{"formula": "t-phase Hf₀.₂₅Zr₀.₇₅O₂ (P42/nmc) with 6.25% Mg (cation-site basis) and 3.12% compensating O vacancies (O-site basis)", "case": "cell and ions relaxed to zero stress, single Zr₂₃Hf₇Mg₂O₆₂ SQS cell", "xc": "r²SCAN+rVV10", "effective coordination number of Mg": 5.0, "mean bond length of Mg [Å]": 2.065, "effective coordination number of Zr": 6.7, "mean bond length of Zr [Å]": 2.151, "effective coordination number of Hf": 6.6, "mean bond length of Hf [Å]": 2.133}
{"formula": "the reaction cyclo[C(CH3)CH(SiI2)CHCHCH]* → cyclo[C(CH3)CH(SiI)CHCHCH]* + I* on Sc/Si-terminated ScSi(010) (axes c < a < b)", "xc": "rev-vdW-DF2", "remark": "this method missed its lab check", "activation barrier from the adsorbed reactant [eV]": 0.15}